| crystal | space group | functional | atomic volume [Å³/atom] |
|---|---|---|---|
| Pb2HfTaO6 | P4/mmm | MACE-MPA-0 (machine-learned potential) | 14.0 |